Computed values

BEEF-vdW on rescaled rev-vdW-DF2 geometries run on one iodine atom incorporated on the cobalt sublattice of CoSi2 at 3.8 Å below the Co/Si-terminated (110) face (remark: the same calculation in rev-vdW-DF2 missed its lab check on pure metals) finished: E_sub (I from HI(g) − ½ H2(g), Co to FM bulk Co) = 5.09 eV
r²SCAN+rVV10 on rescaled rev-vdW-DF2 geometries run on B substituting for one Mo atom at a depth of 1.4 Å in Mo(100) (remark: the same calculation in rev-vdW-DF2 missed its lab check on pure metals; a whole plane shifted sideways, so it may depend on the slab's size) finished: E_form(B_Mo) with respect to BH3(g) − 3/2 H2(g) and solid Mo = -0.34 eV, ΔE_seg (this site minus the equivalent site at 4.6 Å depth) = -1.79 eV
RPBE on rescaled rev-vdW-DF2 geometries run on P substituting for one W atom at a depth of 2.2 Å in W(110) (remark: the same calculation in rev-vdW-DF2 missed its lab check on pure metals) finished: E_form(P_W) with respect to PH3(g) − 3/2 H2(g) and solid W = 1.67 eV, ΔE_seg (this site minus the equivalent site at 4.4 Å depth) = 0.19 eV
RPBE on rescaled rev-vdW-DF2 geometries run on Sb substituting for one Ir atom at a depth of 3.8 Å in Ir(100) (remark: the same calculation in rev-vdW-DF2 missed its lab check on pure metals; the real surface reconstructs, unlike this one) finished: E_form(Sb_Ir) with respect to SbH3(g) − 3/2 H2(g) and solid Ir = 0.30 eV
r²SCAN+rVV10 on rescaled rev-vdW-DF2 geometries run on Co(0001) (FM state) with Mo on one Co site 4.0 Å deep (remark: the same calculation in rev-vdW-DF2 missed its lab check on pure metals) finished: E_f(Mo_Co) vs. solid Mo and FM bulk Co = 1.22 eV
PBEsol on r²SCAN geometries run on B on Ti's site in amorphous Ti42C17N41, mean over sites (remark: not checked against measurements; a learned potential made the glass) finished: substitution energy relative to bulk B and bulk Ti = 2.77 eV
rev-vdW-DF2 run on Si-terminated NiSi2(111) slab with S substituted at one Si site 4.6 Å below the surface (remark: this method missed its lab check on pure metals) finished: substitutional formation energy E_f (μ_S from gaseous H2S minus H2, μ_Si from bulk solid Si) = 1.05 eV
BEEF-vdW on rescaled rev-vdW-DF2 geometries run on Ta substituting for one Cu atom at a depth of 3.7 Å in Cu(110) (remark: the same calculation in rev-vdW-DF2 missed its lab check on pure metals) finished: substitution energy E_sub (Ta on the Cu site, elemental solid reference states) = 1.27 eV
r²SCAN+rVV10 on rescaled rev-vdW-DF2 geometries run on Cu substituting for one Rh atom at a depth of 1.8 Å in Rh(100) (remark: the same calculation in rev-vdW-DF2 missed its lab check on pure metals) finished: substitution energy E_sub (Cu on the Rh site, elemental solid reference states) = 0.31 eV, ΔE_seg (this site minus the equivalent site at 3.7 Å depth) = -0.08 eV
r²SCAN+rVV10 on rescaled rev-vdW-DF2 geometries run on Ni substituting for one Ru atom at a depth of 4.2 Å in Ru(0001) (remark: the same calculation in rev-vdW-DF2 missed its lab check on pure metals) finished: formation energy of substitutional Ni with respect to elemental solid Ru and ferromagnetic bulk Ni = 0.40 eV
r²SCAN+rVV10 on rescaled rev-vdW-DF2 geometries run on substitutional C at the Nb site 3.3 Å below the Si-terminated NbSi2(10-12) surface, C relaxes off the site (remark: the same calculation in rev-vdW-DF2 missed its lab check on pure metals; a host atom moved far off its site) finished: E_sub (C from CH4(g) − 2 H2(g), Nb to Nb(s)) = 6.02 eV, ΔE_seg (this site minus the equivalent site at 4.1 Å depth) = -1.40 eV
rev-vdW-DF2 run on As in place of one Si atom in the top plane of the Si/Ti-terminated TiSi(210) surface, axes b < c < a (remark: this method missed its lab check on pure metals) finished: E_form(As_Si) with respect to AsH3(g) − 3/2 H2(g) and solid Si = -1.81 eV, ΔE_seg (this site minus the equivalent site at 5.0 Å depth) = -1.23 eV